At the HSE06 on r2SCAN+rVV10 geometries level, layered hexagonal (held flat) Al0.67Sc0.33N with Ga on 8.33% of the cation sites (clamped to the wurtzite phase's (0001) plane at -1% biaxial strain, one quasi-random Al28Sc16Ga4N48 cell) (remark: not checked against measurements) shows a valence band maximum relative to that of the wurtzite film, aligned at the anions of 1.52 eV and a ΔEc (conduction-band edge minus that of the wurtzite film, anion-referenced) of -0.61 eV. According to HSE06 on r2SCAN+rVV10 geometries, planar-constrained hexagonal h-AlN with 8.33% of the cations replaced by Sc (+3% biaxial strain relative to the wurtzite phase's (0001) plane, one Al₄₄Sc₄N₄₈ SQS cell) (remark: not checked against measurements) has a valence band maximum relative to that of the wurtzite film, aligned at the anions of 1.04 eV and a ΔEc (conduction-band edge minus that of the wurtzite film, anion-referenced) of 0.15 eV. At the HSE06 on r2SCAN+rVV10 geometries level, planar-constrained hexagonal h-AlN with 50% of the cations replaced by Sc (-1% biaxial strain relative to the wurtzite phase's (0001) plane, one Al₂₄Sc₂₄N₄₈ SQS cell) (remark: not checked against measurements) shows a valence band maximum relative to that of the wurtzite film, aligned at the anions of 1.26 eV and a ΔEc (conduction-band edge minus that of the wurtzite film, anion-referenced) of -0.80 eV. At the HSE06 on r2SCAN+rVV10 geometries level, planar-constrained hexagonal h-GaN with 8.33% of the cations replaced by Lu (-1% biaxial strain relative to the wurtzite phase's (0001) plane, one Ga₄₄Lu₄N₄₈ SQS cell) (remark: not checked against measurements) shows a valence band maximum relative to that of the wurtzite film, aligned at the anions of 0.19 eV and a ΔEc (conduction-band edge minus that of the wurtzite film, anion-referenced) of 0.10 eV. At the HSE06 on r2SCAN+rVV10 geometries level, AlN in the layered hexagonal phase, with the layers constrained to be flat (pinned to the wurtzite polymorph's (0001) surface mesh, biaxial in-plane strain of +3%) (remark: not checked against measurements) shows a valence band maximum relative to that of the wurtzite film, aligned at the anions of 1.05 eV and a ΔEc (conduction-band edge minus that of the wurtzite film, anion-referenced) of 0.95 eV. At the HSE06 on r2SCAN+rVV10 geometries level, planar-constrained hexagonal h-Al₀.₇₅Sc₀.₂₅N with 16.7% of the cations replaced by Ga (0% biaxial strain relative to the wurtzite phase's (0001) plane, one Al₂₈Sc₁₂Ga₈N₄₈ SQS cell) (remark: not checked against measurements) shows a valence band maximum relative to that of the wurtzite film, aligned at the anions of 1.36 eV and a ΔEc (conduction-band edge minus that of the wurtzite film, anion-referenced) of -0.41 eV. At the HSE06 on r2SCAN+rVV10 geometries level, planar-constrained hexagonal h-AlN with 16.7% of the cations replaced by B (-1% biaxial strain relative to the wurtzite phase's (0001) plane, one Al₄₀B₈N₄₈ SQS cell) (remark: not checked against measurements) shows a valence band maximum relative to that of the wurtzite film, aligned at the anions of 1.01 eV and a ΔEc (conduction-band edge minus that of the wurtzite film, anion-referenced) of -0.43 eV. At the HSE06 on r2SCAN+rVV10 geometries level, planar-constrained hexagonal h-ZnO with 33.3% of the cations replaced by Mg (0% biaxial strain relative to the wurtzite phase's (0001) plane, one Zn₃₂Mg₁₆O₄₈ SQS cell) (remark: not checked against measurements) shows a valence band maximum relative to that of the wurtzite film, aligned at the anions of 0.09 eV and a ΔEc (conduction-band edge minus that of the wurtzite film, anion-referenced) of 0.52 eV. At the HSE06 on r2SCAN+rVV10 geometries level, planar-constrained hexagonal h-GaN with 16.7% of the cations replaced by La (+3% biaxial strain relative to the wurtzite phase's (0001) plane, one Ga₄₀La₈N₄₈ SQS cell) (remark: not checked against measurements) shows a valence band maximum relative to that of the wurtzite film, aligned at the anions of 0.14 eV and a ΔEc (conduction-band edge minus that of the wurtzite film, anion-referenced) of 0.05 eV.